## bare Cu(111), reaction SiH3(NiPr2) → C6H16NSi* + H* (by C-H scission; SiH3(NiPr2) = (diisopropylamino)silane) at a full inhibitor layer of aniline (bound by aniline → C6H6N* + ½ H2; 5.4 per nm²), 1.48 nm² cell, gas at 10 Pa
transition-state theory on optB88-vdW//r2SCAN+rVV10 results
remark: not checked against measurements; a surface atom is drawn up, over an unknown barrier; from a constrained structure, not a true saddle; the final products' energy is unknown; with estimated vibrations
log10 of the site-normalised net rate (s⁻¹) at 150 °C, parallel reactions not considered: -31.8
log10 of the site-normalised net rate (s⁻¹) at 250 °C, parallel reactions not considered: -26.0
log10 of the site-normalised net rate (s⁻¹) at 350 °C, parallel reactions not considered: -22.0

## O adsorbed on clean Ru(0001), coverage 1.3 nm⁻², removal of one surface atom as Ru(g), simulation cell with a 0.76 nm² cross-section parallel to the surface
rev-vdW-DF2//r2SCAN+rVV10 results
remark: not checked against measurements; an upper bound
energy cost of removal at the easiest site found, with any ligands abstracted from the surface: 8.81 eV

## isolated system of one neutral oxygen atom and one neutral cadmium atom, unrestricted formalism, lowest electronic state obtained
scalar-relativistic CCSD(T) results
remark: unlike r2SCAN's
net unpaired electron count at an internuclear distance of 2 Å: 0.00

## the gas-phase oxidative addition IrCp(CO) + NH3 → IrH(NH2)Cp(CO)
ωB97M-V on a saddle from the learned potential OrbMol-v2 results
remark: not checked against measurements; DFT didn't confirm this saddle; strong spin-orbit coupling is left out
transition-state electronic energy relative to the separated reactants (triplet path): 160.3 kJ/mol

## CCl + O channel of gas-phase ClCO dissociation
r2SCAN-D4//ωB97X-D3(BJ) results
remark: not checked against measurements
BDE(0 K): 7.40 eV

## seventh transition state in the aqueous cleavage of the Si-O bond of Si(NH2)2(OH)-OSiH3 (a cluster model of silicon oxynitride) by water (helped by H3PO4), 3 further explicit waters, etchant at 1 mol/L, associative path; at this point: H transfer
ωB97M-V/SMD//B3LYP-D4 results
WBI(Si–O_leaving): 0.51
IAO partial charge of the central Si: 1.79 e
q$_{IAO}$(leaving O): -0.99 e

## ZnInGaO4 [R3m], Ti on Zn's site, ordered model, charge +2, no free-carrier scattering, 1e20 defects/cm³
PBEsol (partly with r2SCAN force constants) + T-matrix and Boltzmann transport results
remark: the same calculation in r2SCAN missed its lab check on dopants that give free carriers; the defect's scattering is probably a little low; the real, disordered material conducts heat much less well
mean phonon-defect scattering rate at 0.5 THz (force-constant perturbation only): 0.020 ns⁻¹
mean phonon-defect scattering rate at 1 THz (force-constant perturbation only): 0.33 ns⁻¹
mean phonon-defect scattering rate at 1.5 THz (force-constant perturbation only): 2.1 ns⁻¹
mean phonon-defect scattering rate at 2 THz (force-constant perturbation only): 20 ns⁻¹
mean phonon-defect scattering rate at 3 THz (force-constant perturbation only): 32 ns⁻¹
mean phonon-defect scattering rate at 4 THz (force-constant perturbation only): 51 ns⁻¹

## reaction MoO(PhMe)* → MoO* + PhMe* on Mo(110)
RPBE//rev-vdW-DF2 results
remark: this method puts whole depositions too far uphill
ΔE$_r$ (each adsorbed species calculated separately): 0.16 eV